Calculated properties

Q: What does HSE06 hybrid DFT give for In5Hf2Lu (#65)?
A: The average volume per atom is 22.7 Å³/atom.

Q: What does r²SCAN+D4 give for AuF2 (#64)?
A: The average volume per atom is 15.2 Å³/atom.